{"formula": "Nb2CO", "sg": "R-3m", "case": "-1% axial strain in the [1-100] direction", "xc": "PBEsol", "density of states within about 0.2 eV of the Fermi level [states/eV per atom]": 0.296, "mean Fermi velocity [10⁵ m/s]": 7.198, "energy relative to the unstrained cell [meV/atom]": 1.115, "uniaxial stress, positive in tension [GPa]": -3.112}
{"formula": "Li4Na2HgPb", "sg": "P4/mmm", "xc": "BLYP", "density of states within about 0.2 eV of the Fermi level [states/eV per atom]": 0.443, "shear modulus (Hill average) [GPa]": 10.03, "Young's modulus (Hill average) [GPa]": 26.33, "elastic constant C11 [GPa]": 50.50, "elastic constant C12 [GPa]": 0.56, "elastic constant C13 [GPa]": 17.25}
{"formula": "ScTaNb2Mn2", "sg": "Imm2", "xc": "PBE", "density of states within about 0.2 eV of the Fermi level [states/eV per atom]": 0.728}
{"formula": "β′-TaRu", "case": "-2% biaxial strain parallel to (001)", "xc": "PBE", "density of states within about 0.2 eV of the Fermi level [states/eV per atom]": 1.011, "mean Fermi velocity [10⁵ m/s]": 5.101, "energy relative to the unstrained cell [meV/atom]": 12.04, "mean in-plane stress, positive in tension [GPa]": -6.492}
{"formula": "NbRhCoAg", "sg": "Pmmm", "case": "+3% biaxial strain in the (001) plane, other dimensions held", "xc": "WC", "density of states within about 0.2 eV of the Fermi level [states/eV per atom]": 0.285, "mean Fermi velocity [10⁵ m/s]": 3.515}
{"formula": "Fe2CoNi", "sg": "Pmm2", "xc": "PBEsol", "density of states within about 0.2 eV of the Fermi level [states/eV per atom]": 0.926, "mean Fermi velocity [10⁵ m/s]": 2.612, "spin polarisation near the Fermi level [%]": -65.46, "largest spin moment on one atom [μB]": 2.655}
{"formula": "TiNbSi4", "sg": "Amm2", "xc": "PBE", "density of states within about 0.2 eV of the Fermi level [states/eV per atom]": 0.438}
{"formula": "TaWMo2As4", "sg": "Pmm2", "xc": "r2SCAN+rVV10", "density of states within about 0.2 eV of the Fermi level [states/eV per atom]": 0.485}
{"formula": "NiFe", "sg": "C2/m", "case": "+3% axial strain in the [010] direction", "expt.": "unstrained Fe0.5Ni0.5 (alloy, Fm-3m): ordered moment = 2.54 μB (single crystal, for Fe, 300 K, disordered, neutron scattering)", "xc": "rSCAN", "density of states within about 0.2 eV of the Fermi level [states/eV per atom]": 0.834, "mean Fermi velocity [10⁵ m/s]": 3.108, "spin polarisation near the Fermi level [%]": -65.74, "largest spin moment on one atom [μB]": 2.956}
{"formula": "CaIn2", "sg": "P63/mmc", "case": "-2.4% biaxial strain parallel to (0001)", "xc": "revTPSS", "density of states within about 0.2 eV of the Fermi level [states/eV per atom]": 0.156}
{"formula": "In2TeSe", "sg": "P4/mmm", "case": "pressure: 1.5 GPa", "xc": "PBEsol", "remark": "doubtful: the k-mesh, or the interpolation on it, may be too coarse", "density of states within about 0.2 eV of the Fermi level [states/eV per atom]": 0.493, "mean Fermi velocity [10⁵ m/s]": 7.108}
{"formula": "PtNi2", "sg": "I4/mmm", "xc": "WC", "density of states within about 0.2 eV of the Fermi level [states/eV per atom]": 1.624, "mean Fermi velocity [10⁵ m/s]": 2.796, "spin polarisation near the Fermi level [%]": -68.90, "largest spin moment on one atom [μB]": 0.721}